At the DFT-LDA level, NbRu<sub>3</sub>O<sub>8</sub> in C2/m, monoclinic (at 5 GPa) shows a DOS near E<sub>F</sub> (about ±0.4 eV) of 0.699 states/eV per atom.
According to PET-MAD-S 1.6+D3(BJ) (machine-learned potential), AgCN in P6mm, hexagonal (remark: doubtful: it relaxed to a cell whose proportions differ from the given one's by over 8%) has a V/N of 17 Å^3/atom.
At the PET-OMat-S (machine-learned potential) level, Ba<sub>6</sub>MgAu in I4/mmm, tetragonal (remark: without LO-TO splitting) shows a highest optical phonon frequency at Γ of 166 cm⁻¹.
According to TASK, BaCdSn<sub>2</sub>O<sub>6</sub> in R32, rhombohedral has a conduction-band effective mass of 0.24 mₑ.
According to DFT (r2SCAN), VCo in P4/nmm, tetragonal has an E<sub>form</sub> of -0.1 eV atom⁻¹.
According to DFT (r2SCAN), ScCr<sub>5</sub> in C2/m, monoclinic has a DOS near E<sub>F</sub> (about ±0.2 eV) of 0.844 states/eV per atom, a G<sub>VRH</sub> of 70.93 GPa, a VRH Young's modulus of 189.6 GPa, a Poisson's ratio (Voigt–Reuss–Hill average) of 0.336, an isotropic aggregate V<sub>P</sub> of 6.576 km s⁻¹ and a v<sub>t</sub> (polycrystal) of 3.266 km s⁻¹.
At the DFT-LDA level, cubic Mn<sub>3</sub>Ga in Fm-3m, cubic (+1% biaxial strain in the (111) plane) shows a V/N of 11 Å^3/atom.
At the r2SCAN+D3(BJ) level, Ga<sub>7</sub>AlTe<sub>2</sub>Se<sub>6</sub> in P3m1, trigonal (-2% uniaxial strain along [1-100]) shows a cell length a of 3.784 Å, a c-axis lattice parameter of 32.68 Å, a density of 5.035 g/cm³, an average nearest-neighbor distance ⟨d<sub>NN</sub>⟩ of 2.462 Å, a shortest Te–neighbor distance in the first coordination shell of 2.588 Å and a longest Te–X distance (X = first-shell neighbor) of 2.598 Å.